{"formula": "CSi4", "sg": "C2/m", "case": "(010) surface, 7.0 Å film", "xc": "DFT (PBEsol)", "work function φ [eV]": 4.64}
{"formula": "TiMoSi2", "sg": "Imm2", "case": "(100) surface, 9.2 Å film", "xc": "DFT-LDA", "work function φ [eV]": 4.10}
{"formula": "layered LiTiO2", "sg": "R-3m", "case": "(11-20) surface, 5.8 Å film", "xc": "DFT-LDA", "work function φ [eV]": 3.06}
{"formula": "HfCoNiSi2", "sg": "I-4m2", "case": "(100) surface, 3.7 Å film", "xc": "DFT (PBEsol)", "work function φ [eV]": 4.43}
{"formula": "germanium phosphide", "case": "neutral P vacancy (site 3 of 3) in a sheet, 36-atom supercell", "xc": "DFT (PBEsol)", "work function φ [eV]": 4.89}
{"formula": "Tl2PbSnTe4(100) slab", "sg": "C2/m, #12", "case": "22.2 Å slab", "xc": "DFT (PBEsol)", "work function φ [eV]": 4.23}
{"formula": "Co2Ni2Cu(10-11) slab", "sg": "R-3m, #166", "case": "4.2 Å slab", "xc": "DFT (PBEsol)", "work function φ [eV]": 4.79}
{"formula": "WCr2Si6(001) slab", "sg": "C222, #21", "case": "19.2 Å slab", "xc": "DFT-LDA", "remark": "doubtful", "work function φ [eV]": 4.50}
{"formula": "ZrTiNb2N4(010) slab", "sg": "C2/m, #12", "case": "7.8 Å slab", "xc": "rev-vdW-DF2", "work function φ [eV]": 3.72}
{"formula": "bcc vanadium(110) slab", "case": "16.7 Å slab", "measured": "V (Im-3m): work function 4.3 eV (bulk)", "xc": "vdW-DF-C09", "work function φ [eV]": 4.45}
{"formula": "thorium digermanide(100) slab", "sg": "Cmmm, #65", "case": "8.0 Å slab", "xc": "r2SCAN meta-GGA", "work function φ [eV]": 4.09}
{"formula": "HfTiS2Se2", "sg": "P2/m, #10", "case": "sheet, 3-layer-thick film", "xc": "PBE+D3(BJ)", "work function φ [eV]": 5.46}
{"formula": "HfMoAs4(010) slab", "sg": "Cm, #8", "case": "5.0 Å slab", "xc": "optB88-vdW", "work function φ [eV]": 4.39}
{"formula": "RuCoAl2(001) slab", "sg": "P2_1, #4", "case": "9.3 Å slab", "xc": "DFT-LDA", "work function φ [eV]": 4.78}
{"formula": "WMoC2(10-10) slab", "sg": "P-3m1, #164", "case": "7.6 Å slab", "xc": "DFT (PBE)", "work function φ [eV]": 4.65}
{"formula": "diyttrium carbide", "case": "(11-20) film, ≈7-Å-thick layer", "xc": "r2SCAN+rVV10", "work function φ [eV]": 2.91}